At the scalar-relativistic r2SCAN level, a pair of neutral Ga and Ta atoms in vacuum (lowest-lying electronic state obtained) shows a highest occupied orbital energy (0.35 Å apart) of -5.77 eV, a highest occupied orbital energy (0.4 Å apart) of -6.88 eV, a highest occupied orbital energy (0.45 Å apart) of -6.18 eV, a highest occupied orbital energy (0.5 Å apart) of -5.48 eV, a highest occupied orbital energy (0.6 Å apart) of -4.20 eV and a highest occupied orbital energy (0.7 Å apart) of -4.35 eV.
According to transition-state theory on optB88-vdW//r2SCAN+rVV10, the reaction Ru(EtCp)2 → C14H17Ru* + H* (by C-H scission; Ru(EtCp)2 = bis(ethylcyclopentadienyl)ruthenium) at a full inhibitor layer of chlorotrimethylsilane (bound by SiMe3Cl → SiC3H8Cl* + ½ H2; 1.9 per nm²), less one molecule per cell, on Ru(0001) (clean surface) (supercell area 1.57 nm², p$_{gas}$ = 10 Pa) (remark: not checked against measurements; an unconfirmed saddle; assumes that the H is carried off; the inhibitors move aside, over an unknown barrier; the reference layer relaxed to a lower form; with estimated vibrations) has a log10 of the net rate per site in s⁻¹, ignoring competing reactions (150 °C) of 4.2, a log10 of the net rate per site in s⁻¹, ignoring competing reactions (250 °C) of 4.1 and a log10 of the net rate per site in s⁻¹, ignoring competing reactions (350 °C) of 4.1.